Relaxed structures from a DFT study of P on Zn's site in MgZn7Se8 (F-43m)

They can include metastable forms and reference structures, such as a clean host or a free molecule. Learned potentials proposed many of the starting structures, and made any amorphous part.

A periodic cell (Mg4PSe32Zn27, atomic moments summing to 0.5 μB), relaxed in r2SCAN:
64
Lattice="0 11.4043 0 -11.4043 0 0 0 0 11.4043" pbc="T T T"
Zn -5.729 0.025 0.023
Mg -0.048 0.031 0.046
Mg -5.717 5.734 0.003
Zn -0.061 5.744 0.001
Zn -8.6 8.563 0.02
Zn -2.871 8.588 0.021
Se -1.656 4.42 1.322
Se -10.015 7.138 1.448
Se -7.163 9.995 1.434
Se -9.815 1.415 1.457
Se -4.307 1.427 1.46
Se -7.157 4.272 1.47
Se -4.302 7.221 1.464
Se -1.488 9.974 1.497
P -10.864 3.43 2.306
Zn -8.51 5.774 2.848
Zn -2.817 0.072 2.947
Zn -5.712 2.874 2.872
Zn -2.967 5.764 2.893
Zn -5.72 8.614 2.866
Zn -0.034 8.57 2.872
Zn -8.525 11.337 2.971
Se -1.355 1.544 4.195
Se -7.153 1.461 4.283
Se -9.819 4.281 4.322
Se -4.307 4.285 4.318
Se -7.125 7.188 4.301
Se -1.493 7.166 4.258
Se -10.029 9.983 4.327
Se -4.246 9.975 4.261
Zn -0.113 0.076 5.664
Zn -2.814 2.797 5.666
Zn -5.728 5.724 5.721
Mg -0.048 5.695 5.708
Zn -8.591 8.565 5.739
Zn -2.878 8.573 5.726
Mg -5.694 11.403 5.741
Zn -8.528 2.773 5.81
Se -7.164 4.311 7.15
Se -4.305 7.155 7.148
Se -1.455 10.014 7.133
Se -10.031 1.416 7.163
Se -4.243 1.48 7.167
Se -1.489 4.247 7.172
Se -9.988 7.161 7.17
Se -7.192 9.967 7.182
Zn -5.718 2.877 8.524
Zn -0.028 8.597 8.548
Zn -8.592 0.007 8.585
Zn -2.878 0.019 8.576
Zn -0.033 2.875 8.577
Zn -8.598 5.724 8.583
Zn -2.871 5.725 8.56
Zn -5.737 8.577 8.576
Se -4.299 4.275 9.922
Se -7.122 1.442 9.955
Se -1.49 1.484 9.979
Se -10.014 4.296 10.01
Se -7.199 7.182 9.965
Se -1.454 7.185 9.962
Se -9.988 9.974 9.984
Se -4.304 10.003 9.995
Zn -2.965 2.846 11.382
Zn -8.508 2.893 11.369

A periodic cell (Mg8PSe64Zn55, charge +3), relaxed in r2SCAN:
128
Lattice="-11.4043 0 11.4043 0 11.4043 11.4043 -11.4043 11.4043 0" pbc="T T T"
P -0.014 2.86 2.848
Zn -8.554 5.695 2.86
Zn -5.697 8.55 2.867
Zn -2.936 5.806 3.003
Zn -8.462 11.292 2.996
Se -12.704 12.939 4.157
Se -4.312 4.274 4.278
Se -7.124 7.125 4.273
Se -9.979 9.924 4.286
Zn -8.552 2.858 5.697
Zn -5.726 5.73 5.73
Mg -0.052 5.723 5.732
Zn -8.518 8.52 5.737
Zn -2.871 8.577 5.73
Mg -5.675 11.385 5.719
Zn -2.936 3.004 5.809
Zn -11.265 11.311 5.796
Zn -8.459 14.112 5.817
Se -7.122 4.27 7.13
Se -4.274 7.126 7.132
Se -12.835 9.99 7.117
Se -15.627 12.856 7.146
Se -9.95 7.157 7.161
Se -7.15 9.939 7.166
Se -9.977 12.82 7.181
Se -12.843 15.658 7.205
Zn -8.52 5.732 8.524
Zn -2.872 11.377 8.53
Zn -5.699 2.862 8.552
Zn -2.871 5.729 8.581
Zn -5.696 8.549 8.557
Zn -17.111 8.555 8.556
Zn -11.386 8.553 8.553
Zn -0.002 8.554 8.556
Zn -14.249 11.413 8.573
Zn -8.517 11.371 8.586
Zn -5.697 14.236 8.558
Zn -11.408 14.259 8.618
Zn -8.565 17.114 8.576
Se -9.981 4.277 9.93
Se -7.152 7.157 9.948
Se -9.947 9.943 9.946
Se -15.645 15.636 9.943
Se -12.835 7.113 9.993
Se -15.683 9.976 9.978
Se -4.275 9.972 9.977
Se -18.55 12.82 9.995
Se -7.123 12.831 9.981
Se -12.866 12.857 9.96
Se -9.969 15.681 9.993
Se -12.82 18.532 9.979
Zn -8.468 2.991 11.302
Zn -11.266 5.791 11.315
Zn -2.935 14.105 11.301
Zn -2.871 8.527 11.379
Zn -14.25 8.574 11.411
Zn -8.52 8.581 11.376
Zn -17.091 11.412 11.412
Mg -11.396 11.408 11.415
Zn -5.725 11.376 11.377
Mg -0.057 11.372 11.38
Zn -8.554 14.246 11.414
Zn -14.25 14.265 11.41
Mg -17.078 17.116 11.393
Zn -11.409 17.103 11.411
Mg -5.71 17.101 11.407
Zn -8.564 19.938 11.401
Se -9.98 7.173 12.829
Se -18.547 9.985 12.823
Se -7.123 9.976 12.835
Se -15.67 12.825 12.83
Se -4.311 12.826 12.83
Se -12.828 15.678 12.833
Se -9.971 18.519 12.83
Se -12.73 4.16 12.936
Se -15.63 7.145 12.857
Se -12.868 9.954 12.863
Se -9.942 12.863 12.868
Se -18.537 15.637 12.873
Se -7.166 15.651 12.859
Se -15.646 18.566 12.872
Se -12.846 21.307 12.853
Se -21.447 12.975 12.997
Zn -8.464 5.807 14.117
Zn -2.934 11.302 14.107
Zn -5.698 8.557 14.242
Zn -8.553 11.412 14.25
Zn -14.249 17.103 14.246
Zn -11.409 8.613 14.264
Zn -14.25 11.409 14.268
Zn -17.043 14.255 14.259
Zn -11.402 14.255 14.256
Zn -5.759 14.254 14.256
Zn -11.41 19.897 14.253
Se -21.434 15.515 15.536
Se -15.645 9.94 15.643
Se -18.537 12.865 15.646
Se -9.94 15.641 15.646
Se -12.842 7.195 15.666
Se -9.97 9.987 15.686
Se -12.827 12.828 15.683
Se -7.164 12.855 15.655
Se -15.669 15.682 15.687
Se -18.547 18.519 15.692
Se -12.866 18.552 15.654
Se -15.625 21.362 15.654
Zn -8.564 8.573 17.114
Zn -11.41 11.407 17.106
Mg -5.709 11.403 17.105
Zn -14.25 14.244 17.104
Zn -17.087 17.102 17.102
Mg -11.397 17.094 17.1
Zn -14.246 19.939 17.101
Se -12.823 9.973 18.537
Se -9.972 12.825 18.524
Se -18.544 15.69 18.528
Se -15.682 18.535 18.535
Se -15.646 12.866 18.569
Se -12.869 15.648 18.556
Se -21.343 18.549 18.552
Se -18.562 21.347 18.57
Zn -8.563 11.401 19.942
Zn -11.411 14.249 19.9
Zn -14.247 17.104 19.937
Se -12.845 12.844 21.314
Se -15.627 15.653 21.362
Se -18.561 18.566 21.352
Se -21.342 21.363 21.367

A periodic cell (Mg8PSe64Zn55, charge +1), relaxed in r2SCAN:
128
Lattice="-11.4043 0 11.4043 0 11.4043 11.4043 -11.4043 11.4043 0" pbc="T T T"
P -0.007 2.814 2.814
Zn -5.715 2.859 2.863
Zn -8.553 5.704 2.86
Zn -2.886 5.744 2.905
Zn -11.405 8.543 2.86
Zn -5.705 8.551 2.862
Zn -8.516 11.364 2.889
Se -4.28 4.277 4.293
Se -7.129 7.132 4.284
Se -9.986 9.982 4.287
Se -12.956 12.738 4.435
Zn -8.548 2.858 5.704
Mg -11.398 5.7 5.705
Zn -5.705 5.719 5.715
Mg -0.045 5.683 5.698
Zn -8.546 8.56 5.711
Zn -2.859 8.571 5.719
Mg -5.687 11.395 5.715
Zn -8.546 14.174 5.734
Zn -2.919 2.871 5.785
Zn -11.41 11.354 5.765
Se -7.122 4.28 7.13
Se -4.27 7.133 7.137
Se -9.942 7.169 7.16
Se -12.857 9.943 7.16
Se -7.153 9.947 7.17
Se -15.687 12.843 7.199
Se -9.995 12.815 7.153
Se -12.87 15.644 7.185
Zn -11.397 2.86 8.54
Zn -8.526 5.731 8.533
Zn -0.011 8.537 8.543
Zn -5.715 14.243 8.546
Zn -5.713 2.861 8.567
Zn -2.856 5.716 8.571
Zn -11.401 8.546 8.561
Zn -5.687 8.563 8.562
Zn -14.268 11.401 8.575
Zn -8.539 11.395 8.57
Zn -2.848 11.408 8.56
Zn -11.415 14.256 8.585
Zn -8.573 17.099 8.554
Se -7.146 7.168 9.949
Se -9.946 9.944 9.946
Se -15.644 15.645 9.947
Se -9.964 4.297 9.954
Se -12.851 7.128 9.973
Se -15.697 9.963 9.984
Se -4.263 9.985 9.989
Se -18.531 12.81 9.967
Se -7.125 12.829 9.989
Se -12.872 12.855 9.958
Se -9.981 15.676 9.991
Se -12.829 18.536 9.991
Zn -8.474 2.922 11.323
Zn -11.352 5.768 11.343
Zn -14.264 8.56 11.413
Zn -8.528 8.577 11.387
Zn -17.106 11.401 11.411
Mg -11.401 11.403 11.41
Zn -5.693 11.408 11.409
Mg -0.006 11.39 11.398
Zn -2.874 14.225 11.385
Zn -14.257 14.259 11.411
Zn -8.553 14.255 11.415
Mg -17.077 17.123 11.395
Zn -11.408 17.107 11.415
Mg -5.713 17.1 11.405
Zn -8.565 19.94 11.396
Zn -14.247 19.969 11.417
Se -12.818 4.342 12.8
Se -9.98 7.163 12.817
Se -18.539 9.964 12.825
Se -7.122 9.983 12.833
Se -15.683 12.824 12.831
Se -21.25 12.888 12.808
Se -12.832 15.677 12.836
Se -9.979 18.53 12.84
Se -15.653 7.154 12.863
Se -12.871 9.947 12.863
Se -4.27 12.832 12.852
Se -9.945 12.861 12.867
Se -7.162 15.649 12.871
Se -18.532 15.652 12.856
Se -15.637 18.57 12.869
Se -12.858 21.365 12.888
Zn -8.51 5.757 14.159
Zn -5.719 8.536 14.243
Zn -11.413 8.581 14.263
Zn -14.255 11.409 14.26
Zn -8.55 11.412 14.257
Zn -17.082 14.253 14.261
Zn -11.401 14.258 14.258
Zn -14.251 17.107 14.258
Zn -14.301 22.769 14.283
Se -15.647 9.944 15.646
Se -18.553 12.858 15.647
Se -21.365 15.612 15.556
Se -12.86 7.176 15.656
Se -9.978 9.983 15.682
Se -12.831 12.831 15.682
Se -7.158 12.862 15.655
Se -9.942 15.647 15.652
Se -15.677 15.677 15.684
Se -18.557 18.512 15.678
Se -12.863 18.56 15.655
Se -15.683 21.31 15.664
Zn -8.575 8.547 17.103
Zn -11.405 11.412 17.108
Zn -14.251 14.254 17.109
Zn -17.12 17.089 17.095
Zn -14.269 19.933 17.11
Mg -17.122 22.796 17.114
Se -12.826 9.983 18.538
Se -9.974 12.833 18.533
Se -18.564 15.666 18.515
Se -21.366 18.533 18.542
Se -15.704 18.511 18.532
Se -15.643 12.864 18.571
Se -12.863 15.649 18.566
Se -18.582 21.329 18.563
Zn -8.567 11.39 19.944
Zn -14.268 17.095 19.947
Zn -17.121 19.948 19.955
Se -18.576 18.55 21.344
Se -21.356 21.338 21.346
Se -12.846 12.871 21.355
Se -15.655 15.64 21.351

A periodic cell (Mg8PSe64Zn55, charge -1), relaxed in r2SCAN:
128
Lattice="-11.4043 0 11.4043 0 11.4043 11.4043 -11.4043 11.4043 0" pbc="T T T"
Zn -5.69 2.846 2.854
Zn -8.533 5.703 2.85
Zn -2.981 5.743 2.88
Zn -11.397 8.561 2.855
Zn -5.727 8.583 2.855
Zn -14.21 11.439 2.94
Zn -8.54 11.381 2.896
Se -4.29 4.25 4.315
Se -7.128 7.135 4.286
Se -9.991 9.986 4.295
Se -12.806 12.835 4.276
Zn -8.539 2.845 5.707
Mg -11.386 5.691 5.717
Zn -5.698 5.698 5.703
Mg -0.011 5.662 5.656
Zn -14.249 8.547 5.722
Zn -8.564 8.557 5.707
Mg -17.095 11.389 5.709
Zn -11.507 11.416 5.688
Zn -14.215 14.167 5.67
Zn -8.556 14.205 5.701
Se -7.116 4.276 7.128
Se -4.259 7.127 7.124
Se -9.993 12.808 7.113
Se -12.856 15.627 7.141
Se -9.943 7.169 7.168
Se -7.152 9.946 7.156
Se -12.828 9.951 7.15
Se -15.632 12.842 7.162
Zn -8.532 5.729 8.537
Zn -5.679 8.567 8.54
Zn -8.565 11.398 8.544
Zn -11.399 14.249 8.543
Zn -5.727 14.243 8.519
Zn -17.053 14.261 8.516
Zn -14.22 17.106 8.533
Zn -11.402 2.85 8.568
Zn -14.186 5.765 8.625
Zn -17.089 8.541 8.562
Zn -11.47 8.501 8.602
Zn -14.25 11.381 8.556
Se -9.885 4.227 9.944
Se -7.128 7.168 9.936
Se -9.943 9.934 9.93
Se -18.422 12.775 9.912
Se -12.846 12.847 9.946
Se -15.61 15.648 9.933
Se -15.657 9.949 9.987
Se -4.256 9.979 9.978
Se -7.129 12.815 9.967
Se -9.97 15.671 9.975
Se -12.808 18.534 9.973
Se -12.722 7.051 10.054
Zn -14.188 8.478 11.341
Zn -19.783 14.236 11.284
Mg -17.088 5.699 11.395
Zn -8.532 8.569 11.376
Mg -22.804 11.437 11.437
Zn -17.062 11.372 11.411
Mg -11.387 11.383 11.408
Zn -5.694 11.405 11.408
Zn -14.233 14.245 11.399
Zn -2.963 14.24 11.377
Zn -8.536 14.252 11.402
Mg -17.057 17.118 11.385
Zn -11.39 17.103 11.404
Zn -14.218 19.976 11.406
Zn -10.813 5.053 12.05
Se -13.194 4.544 12.591
Se -18.544 9.989 12.826
Se -7.114 9.974 12.827
Se -15.654 12.819 12.834
Se -21.153 12.86 12.759
Se -18.506 15.665 12.844
Se -12.814 15.673 12.833
Se -9.97 18.53 12.834
Se -15.705 7.23 12.852
Se -9.89 7.159 12.871
Se -12.856 9.924 12.855
Se -4.284 12.791 12.854
Se -9.931 12.854 12.861
Se -7.148 15.643 12.861
Se -15.61 18.57 12.856
Se -12.852 21.368 12.882
P -11.032 3.355 13.709
Zn -17.078 14.266 14.243
Zn -17.055 19.986 14.244
Zn -11.409 8.537 14.25
Zn -14.228 11.387 14.255
Zn -8.541 11.396 14.259
Zn -11.383 14.25 14.257
Zn -14.233 17.11 14.264
Zn -19.791 17.223 14.271
Se -12.878 7.144 15.633
Se -18.535 12.861 15.643
Se -9.928 15.644 15.649
Se -21.199 15.733 15.608
Se -15.636 9.946 15.65
Se -9.971 9.964 15.678
Se -12.81 12.823 15.683
Se -7.154 12.85 15.655
Se -15.653 15.671 15.688
Se -18.428 18.589 15.731
Se -12.844 18.56 15.659
Se -15.63 21.342 15.66
Zn -14.239 8.551 17.102
Mg -17.089 11.398 17.109
Zn -11.384 11.399 17.108
Zn -14.226 14.254 17.123
Zn -17.066 17.094 17.135
Zn -19.951 19.956 17.114
Se -12.819 9.978 18.532
Se -9.968 12.824 18.54
Se -18.553 15.672 18.506
Se -21.364 18.541 18.534
Se -15.633 12.854 18.561
Se -12.852 15.65 18.585
Se -15.659 18.517 18.554
Se -18.559 21.334 18.573
Zn -19.962 17.107 19.947
Zn -22.788 19.959 19.947
Zn -14.235 11.412 19.966
Zn -19.947 22.798 19.955
Se -15.696 15.648 21.273
Se -18.575 18.558 21.346
Se -12.869 12.878 21.375
Se -21.358 21.365 21.358
Zn -19.959 19.959 22.801

A periodic cell (Mg8PSe64Zn55, atomic moments summing to 0.5 μB), relaxed in r2SCAN:
128
Lattice="-11.4043 0 11.4043 0 11.4043 11.4043 -11.4043 11.4043 0" pbc="T T T"
Zn -8.559 8.559 0.004
Mg -11.41 11.407 0.018
Zn -5.703 2.858 2.856
Zn -8.551 5.707 2.857
Zn -2.941 5.764 2.876
Zn -11.401 8.559 2.855
Zn -5.713 8.57 2.866
Zn -8.479 11.318 2.933
Zn -14.232 11.441 2.899
Se -4.288 4.274 4.296
Se -7.129 7.13 4.286
Se -9.984 9.967 4.308
Se -12.821 12.855 4.263
Zn -8.553 2.856 5.705
Mg -11.406 5.702 5.706
Zn -5.708 5.704 5.713
Mg -0.025 5.685 5.695
Zn -8.548 8.544 5.724
Zn -2.838 8.548 5.725
Zn -14.257 8.571 5.7
Mg -17.107 11.403 5.703
Zn -11.459 11.438 5.672
Mg -5.672 11.383 5.731
Zn -14.236 14.212 5.675
Zn -8.506 14.186 5.769
Se -7.138 4.283 7.139
Se -4.269 7.121 7.141
Se -12.831 9.986 7.125
Se -9.988 12.806 7.138
Se -9.946 7.154 7.17
Se -7.15 9.934 7.177
Se -15.649 12.865 7.155
Se -12.866 15.63 7.156
Zn -8.554 0.007 8.55
Zn -5.679 2.869 8.53
Zn -14.262 5.719 8.549
Zn -11.396 8.578 8.533
Zn -14.255 11.416 8.543
Zn -5.714 14.246 8.538
Zn -11.408 2.859 8.565
Zn -8.562 5.705 8.572
Zn -5.691 8.543 8.572
Zn -17.114 8.561 8.557
Zn -8.546 11.395 8.564
Zn -2.834 11.402 8.58
Zn -11.4 14.259 8.554
Zn -14.237 17.103 8.555
Zn -8.56 17.115 8.555
Se -12.842 7.168 9.947
Se -18.496 12.829 9.942
Se -12.859 12.862 9.947
Se -15.634 15.649 9.946
Se -9.99 4.281 10.002
Se -7.158 7.154 9.96
Se -9.943 9.943 9.951
Se -15.681 9.987 9.969
Se -4.268 9.974 9.993
Se -7.129 12.828 9.98
Se -9.976 15.679 9.98
Se -12.816 18.534 9.981
Zn -8.479 2.876 11.341
Zn -11.446 5.745 11.384
Zn -14.263 8.567 11.4
Zn -8.553 8.554 11.408
Zn -17.094 11.417 11.398
Mg -11.404 11.402 11.405
Zn -5.699 11.412 11.412
Zn -14.246 14.257 11.403
Zn -8.552 14.258 11.408
Zn -2.915 14.273 11.383
Mg -17.087 17.107 11.405
Zn -11.399 17.108 11.41
Mg -5.713 17.109 11.4
Zn -14.235 19.964 11.413
Se -13.011 4.436 12.729
Se -9.984 7.128 12.829
Se -15.691 7.201 12.848
Se -18.51 9.969 12.822
Se -7.131 9.982 12.83
Se -21.15 12.765 12.807
Se -15.671 12.828 12.835
Se -4.279 12.829 12.842
Se -12.827 15.68 12.835
Se -9.976 18.535 12.837
Se -12.863 9.944 12.865
Se -9.947 12.862 12.864
Se -18.541 15.649 12.864
Se -7.163 15.649 12.867
Se -15.634 18.568 12.862
Se -12.862 21.362 12.884
P -11.015 3.154 13.911
Zn -8.483 5.77 14.225
Zn -5.68 8.577 14.24
Zn -11.406 8.558 14.259
Zn -14.251 11.401 14.263
Zn -8.553 11.412 14.259
Zn -17.089 14.255 14.261
Zn -11.4 14.258 14.257
Zn -14.247 17.115 14.261
Se -15.647 21.357 15.645
Se -12.869 7.16 15.65
Se -15.634 9.936 15.66
Se -9.981 9.98 15.683
Se -18.526 12.846 15.673
Se -12.828 12.831 15.685
Se -7.164 12.864 15.654
Se -9.945 15.649 15.651
Se -21.21 15.691 15.69
Se -15.672 15.68 15.687
Se -18.502 18.565 15.684
Se -12.86 18.57 15.656
Zn -8.556 8.561 17.106
Zn -11.403 11.41 17.112
Zn -14.251 14.255 17.117
Zn -17.097 17.117 17.102
Se -12.819 9.978 18.548
Se -9.983 12.838 18.541
Se -18.526 15.69 18.534
Se -15.685 18.546 18.53
Se -21.355 18.551 18.545
Se -15.63 12.855 18.582
Se -12.863 15.651 18.574
Se -18.571 21.352 18.565
Zn -22.788 19.955 19.959
Se -15.682 15.664 21.314
Se -18.575 18.571 21.348
Se -12.864 12.879 21.38
Se -21.349 21.361 21.356

A periodic cell (Mg8PSe64Zn55, charge +2, atomic moments summing to 0.7 μB), relaxed in r2SCAN:
128
Lattice="-11.4043 0 11.4043 0 11.4043 11.4043 -11.4043 11.4043 0" pbc="T T T"
Zn -8.553 5.691 2.862
Zn -2.906 5.766 2.913
Zn -5.702 8.553 2.871
P -11.404 14.24 2.861
Zn -8.481 11.321 2.97
Se -4.289 4.277 4.275
Se -7.123 7.117 4.279
Se -9.97 9.93 4.295
Se -12.764 12.847 4.267
Zn -8.556 2.854 5.701
Mg -11.396 5.69 5.704
Zn -5.714 5.714 5.727
Mg -0.04 5.722 5.729
Zn -8.521 8.518 5.738
Zn -2.852 8.558 5.725
Mg -5.665 11.37 5.737
Zn -2.903 2.95 5.769
Zn -11.299 11.331 5.779
Zn -8.485 14.142 5.786
Se -7.128 4.266 7.134
Se -4.267 7.12 7.139
Se -12.832 9.985 7.125
Se -9.949 7.15 7.169
Se -7.148 9.931 7.177
Se -9.969 12.814 7.178
Se -15.633 12.86 7.151
Se -12.845 15.646 7.189
Zn -8.534 5.713 8.545
Zn -5.698 2.859 8.557
Zn -5.691 8.538 8.571
Zn -17.112 8.558 8.555
Zn -11.39 8.554 8.555
Zn -14.251 11.414 8.57
Zn -8.521 11.371 8.59
Zn -2.851 11.387 8.554
Zn -5.701 14.236 8.556
Zn -11.405 14.255 8.605
Zn -14.26 17.117 8.578
Zn -8.561 17.109 8.573
Zn -11.406 19.954 8.56
Se -9.986 4.276 9.965
Se -12.843 7.134 9.976
Se -7.156 7.149 9.959
Se -9.947 9.938 9.957
Se -15.685 9.984 9.978
Se -4.267 9.969 9.988
Se -18.546 12.827 9.996
Se -7.123 12.829 9.991
Se -12.862 12.855 9.961
Se -15.639 15.635 9.952
Se -9.969 15.676 9.992
Se -12.818 18.524 9.99
Zn -8.498 2.945 11.35
Zn -11.352 5.761 11.349
Zn -14.257 8.574 11.41
Zn -8.533 8.565 11.397
Zn -17.095 11.411 11.416
Mg -11.396 11.402 11.416
Zn -5.712 11.383 11.396
Mg -0.036 11.381 11.387
Zn -8.553 14.248 11.421
Zn -2.901 14.2 11.351
Zn -14.247 14.257 11.418
Mg -17.081 17.113 11.399
Zn -11.403 17.096 11.419
Mg -5.714 17.102 11.409
Zn -14.259 19.938 11.399
Zn -8.561 19.943 11.408
Se -12.86 4.315 12.803
Se -9.986 7.144 12.832
Se -18.544 9.984 12.835
Se -7.128 9.975 12.842
Se -15.671 12.821 12.838
Se -4.287 12.833 12.831
Se -12.826 15.673 12.84
Se -9.97 18.521 12.837
Se -15.653 7.165 12.856
Se -12.864 9.946 12.866
Se -21.359 12.896 12.949
Se -9.944 12.86 12.868
Se -18.541 15.638 12.879
Se -7.161 15.646 12.867
Se -15.64 18.561 12.876
Se -12.845 21.327 12.867
Zn -8.501 5.763 14.168
Zn -5.697 8.553 14.248
Zn -2.898 11.346 14.164
Zn -11.409 8.587 14.264
Zn -14.245 11.402 14.27
Zn -8.557 11.411 14.257
Zn -17.059 14.248 14.268
Zn -11.399 14.252 14.262
Zn -5.734 14.254 14.261
Zn -14.246 17.098 14.257
Zn -11.406 19.911 14.259
Se -21.374 15.56 15.609
Se -12.854 7.168 15.651
Se -15.635 9.933 15.651
Se -9.975 9.981 15.685
Se -18.526 12.849 15.666
Se -12.826 12.827 15.686
Se -7.164 12.861 15.653
Se -9.943 15.642 15.651
Se -15.669 15.676 15.693
Se -18.545 18.518 15.688
Se -12.862 18.553 15.659
Se -15.63 21.361 15.653
Zn -8.56 8.57 17.111
Zn -11.406 11.407 17.108
Mg -5.708 11.409 17.103
Zn -14.245 14.245 17.113
Zn -17.092 17.1 17.105
Zn -14.248 19.946 17.103
Se -12.82 9.974 18.539
Se -9.976 12.829 18.533
Se -18.544 15.679 18.529
Se -15.684 18.536 18.531
Se -15.636 12.86 18.579
Se -12.864 15.647 18.567
Se -21.344 18.553 18.558
Se -18.564 21.354 18.566
Zn -8.559 11.406 19.948
Zn -11.409 14.25 19.929
Zn -14.254 17.107 19.941
Se -12.854 12.863 21.348
Se -15.649 15.655 21.347
Se -18.565 18.566 21.353
Se -21.343 21.358 21.363

A periodic cell (Mg4PSe32Zn27, charge +1), relaxed in r2SCAN:
64
Lattice="0 11.4043 0 -11.4043 0 0 0 0 11.4043" pbc="T T T"
Mg -0.081 0.015 0.004
Zn -2.814 2.974 0.033
Zn -0.129 5.663 0.039
Se -4.268 1.459 1.393
Se -10.015 7.124 1.395
Se -4.253 7.179 1.443
Se -1.451 9.909 1.449
Se -7.106 9.959 1.394
Se -9.956 1.504 1.53
Se -7.114 4.246 1.456
Se -1.37 4.215 1.487
Zn -2.814 5.669 2.728
Zn -8.515 5.75 2.719
Zn -2.893 11.359 2.719
Zn -5.666 2.831 2.871
Zn -5.694 8.543 2.85
Zn -0.001 8.517 2.872
Zn -8.486 11.302 2.864
P -10.549 1.974 3.728
Se -7.161 1.465 4.238
Se -1.374 1.491 4.212
Se -9.955 4.172 4.198
Se -4.268 4.309 4.243
Se -1.492 7.147 4.212
Se -4.226 9.976 4.226
Se -7.164 7.116 4.262
Se -9.992 9.957 4.281
Mg -5.7 0.001 5.701
Zn -2.893 2.983 5.747
Zn -5.696 5.709 5.673
Mg -0.081 5.698 5.688
Zn -8.572 8.532 5.723
Zn -2.862 8.538 5.677
Zn -8.485 2.839 5.805
Zn -0.022 11.345 5.762
Se -9.992 1.422 7.149
Se -4.226 1.475 7.13
Se -7.106 4.309 7.147
Se -9.982 7.137 7.136
Se -4.299 7.147 7.107
Se -7.186 9.959 7.148
Se -1.461 9.965 7.141
Se -1.451 4.253 7.198
Zn -5.729 8.568 8.539
Zn -2.863 0.025 8.569
Zn -0.001 2.831 8.589
Zn -5.693 2.852 8.562
Zn -8.585 5.715 8.557
Zn -2.883 5.735 8.551
Zn -0.018 8.54 8.566
Zn -8.573 11.385 8.575
Se -4.253 4.26 9.928
Se -7.19 7.181 9.925
Se -7.163 1.44 9.991
Se -1.492 1.49 9.959
Se -10.015 4.307 9.983
Se -1.45 7.138 9.968
Se -9.982 9.971 9.969
Se -4.299 10 9.96
Zn -5.697 0.029 11.398
Zn -8.515 2.983 11.356
Mg -5.698 5.739 11.367
Zn -8.584 8.549 11.391
Zn -2.883 8.556 11.371

A periodic cell (Mg4PSe32Zn27, charge +1), relaxed in r2SCAN:
64
Lattice="0 11.4043 0 -11.4043 0 0 0 0 11.4043" pbc="T T T"
Mg -5.696 5.713 0.009
Zn -8.572 8.547 0.026
Zn -2.839 8.556 0.01
Zn -5.724 11.396 0.005
Se -4.289 1.418 1.426
Se -1.405 4.211 1.448
Se -7.155 10.002 1.446
Se -9.987 1.547 1.548
Se -7.16 4.268 1.471
Se -9.955 7.108 1.456
Se -4.206 7.146 1.475
Se -1.445 9.938 1.47
P -0.819 2.005 2.001
Zn -5.738 2.826 2.825
Zn -0.017 8.511 2.832
Zn -5.723 8.527 2.854
Zn -2.904 11.339 2.857
Zn -8.592 5.641 2.96
Zn -2.89 5.739 2.981
Zn -8.51 11.359 2.989
Se -1.368 1.485 4.204
Se -10.014 4.16 4.162
Se -7.158 1.482 4.274
Se -4.326 4.277 4.272
Se -7.128 7.127 4.289
Se -1.427 7.152 4.278
Se -9.979 9.931 4.277
Se -4.253 9.912 4.26
Mg -5.692 0.009 5.707
Zn -8.601 2.961 5.653
Zn -2.896 2.986 5.742
Mg -11.287 5.665 5.656
Zn -5.712 5.735 5.736
Zn -8.52 8.545 5.738
Zn -2.83 8.54 5.722
Zn -11.278 11.361 5.745
Se -9.949 1.453 7.117
Se -4.208 1.476 7.143
Se -7.13 4.293 7.126
Se -1.423 4.282 7.142
Se -4.264 7.148 7.148
Se -1.406 10.006 7.113
Se -9.933 7.175 7.175
Se -7.147 9.966 7.179
Zn -0.019 2.835 8.513
Zn -5.732 2.851 8.531
Zn -2.825 5.715 8.54
Zn -8.563 0.009 8.555
Zn -2.84 0.005 8.555
Zn -8.522 5.735 8.552
Zn -11.393 8.552 8.566
Zn -5.696 8.572 8.579
Se -1.454 1.477 9.93
Se -9.981 4.28 9.932
Se -4.264 4.267 9.903
Se -7.153 1.437 10.002
Se -1.411 7.113 10.007
Se -7.154 7.185 9.969
Se -9.937 9.951 9.956
Se -4.259 9.995 9.994
Zn -2.938 2.842 11.329
Zn -8.523 2.971 11.362
Zn -11.296 5.729 11.375
Mg -0.001 11.399 11.39

A periodic cell (Mg4PSe32Zn27, charge -1), relaxed in r2SCAN with forces of up to 0.14 eV/Å left:
64
Lattice="0 11.4043 0 -11.4043 0 0 0 0 11.4043" pbc="T T T"
Zn -8.577 2.741 0.041
Se -1.64 4.385 1.292
Se -4.266 1.408 1.395
Se -7.117 4.207 1.421
Se -9.967 7.084 1.426
Se -4.285 7.223 1.41
Se -7.115 9.942 1.388
Se -1.413 9.966 1.421
Se -9.943 1.445 1.486
Zn -8.572 11.391 2.749
Zn -2.776 0.041 2.804
Zn -8.452 5.691 2.82
Zn -2.923 5.751 2.82
Zn -11.385 8.564 2.832
Zn -5.672 8.602 2.845
Zn -5.683 2.838 2.86
P -0.337 3.532 3.394
Se -7.096 1.368 4.209
Se -1.493 7.204 4.185
Se -4.174 9.986 4.213
Se -1.434 1.5 4.338
Se -4.281 4.284 4.28
Se -7.08 7.168 4.26
Se -9.951 9.964 4.262
Se -9.564 4.305 4.468
Mg -0.177 5.432 5.424
Zn -11.336 0.023 5.671
Zn -5.698 5.71 5.693
Zn -8.618 8.459 5.715
Zn -2.82 8.582 5.689
Mg -5.676 11.346 5.708
Zn -8.361 2.708 5.785
Zn -2.894 2.859 5.765
Se -10.078 7.039 7.048
Se -4.248 7.145 7.106
Se -7.18 9.887 7.131
Se -1.386 10.009 7.088
Se -9.933 1.405 7.154
Se -4.265 1.42 7.19
Se -1.478 4.217 7.217
Se -7.062 4.27 7.164
Zn -8.645 5.67 8.48
Zn -11.376 8.513 8.473
Zn -5.717 8.521 8.538
Zn -2.821 11.38 8.542
Zn -11.388 2.838 8.577
Zn -5.688 2.838 8.583
Zn -2.832 5.732 8.563
Zn -8.52 11.356 8.564
Se -1.436 1.419 9.941
Se -4.243 4.256 9.913
Se -7.199 7.112 9.882
Se -9.933 9.885 9.901
Se -4.268 9.958 9.943
Se -7.108 1.4 9.968
Se -9.97 4.248 9.997
Se -1.405 7.16 9.96
Zn -2.883 2.815 11.33
Mg -11.287 0.012 11.399
Mg -5.706 5.705 11.373
Zn -0.026 5.675 11.389
Zn -8.551 8.505 11.377
Zn -2.824 8.575 11.393
Zn -5.695 11.369 11.382
